Computed values

| Compound | Case | Functional | Remark | Result |
|---|---|---|---|---|
| a-InGaZnO (In:Ga:Zn = 1:3:2) | O atom (of a hydroxyl; neighbours Ga at 1.88 Å (which has 5 O), Zn at 2.10 Å (5 O); H at 0.971 Å; 0.97 Å from the defect) at an O vacancy holding two H (charge +2; as one H on metal and a hydroxyl; the missing O was bonded to 1 Ga and 3 Zn; nearest metals Zn at 1.8 Å, Zn at 1.9 Å, Ga at 2.2 Å, Zn at 2.9 Å and Ga at 3.3 Å) | LAK ΔSCF on r²SCAN geometries | a learned potential made the glass; without the cell's charged background, about 0.2 eV higher per unit of positive charge | core-level O 1s binding-energy shift (relative to its element's mean in the defect-free film) 0.90 eV |
| monoclinic HfO2(010) between Mo(110) electrodes with 5.6 more O per nm² | O atom (bonded to 3 Hf at 2.09 to 2.16 Å and 1 Ti at 2.32 Å; bonded to the added Ti; 4.3 Å into the monoclinic HfO2(010) from the electrode's outer plane) at Ti on Hf's site (3.2 Å into the monoclinic HfO2(010) from the electrode's outer plane) in a stack | PBEsol ΔSCF on r²SCAN geometries | atoms' shifts narrowly missed their lab check; one small model of the interface; the shift's zero is unsure by a few tenths of an eV | core-level O 1s binding-energy shift (relative to the mean line 3 to 5.5 Å from the metal in the monoclinic HfO2(010) without the defect) -0.19 eV; initial-state part of the O 1s shift (relative to the mean line 3 to 5.5 Å from the metal in the monoclinic HfO2(010) without the defect) -0.08 eV; final-state (screening) part of the O 1s shift (relative to the mean line 3 to 5.5 Å from the metal in the monoclinic HfO2(010) without the defect) -0.11 eV |
| a-GaZnO (Ga:Zn = 1:2) | O atom (of a hydroxyl; neighbours Ga at 1.89 Å (which has 4 O), Zn at 2.03 Å (4 O); H at 0.999 Å; 1.0 Å from the defect) at interstitial H (charge +1; as a hydroxyl; nearest metals Ga at 2.4 Å, Zn at 2.4 Å, Zn at 2.5 Å, Zn at 2.9 Å and Zn at 3.0 Å) | LAK ΔSCF on r²SCAN geometries | a learned potential made the glass; includes a lasting rearrangement of the glass; without the cell's charged background, about 0.2 eV higher per unit of positive charge | core-level O 1s binding-energy shift (relative to its element's mean in the defect-free film) 1.36 eV |
| all-amorphous HfO2-on-InGa3Zn2O8 stack | O atom (bonded to 1 H at 0.96 Å and 2 Ga at 1.86 to 1.99 Å; bonded to the added H; 3.7 Å into the amorphous InGa3Zn2O8 from the interface) at an O vacancy with added H (charge +3; 4.2 Å into the amorphous InGa3Zn2O8 from the interface) in a stack | r²SCAN ΔSCF on HSE06 geometries | atoms' shifts narrowly missed their lab check; one small model of the interface; includes a wider rearrangement of the stack; atoms move off their sites; the passivant doesn't stay bonded at the defect | core-level O 1s binding-energy shift (relative to the mean line inside the amorphous InGa3Zn2O8 without the defect) 2.05 eV |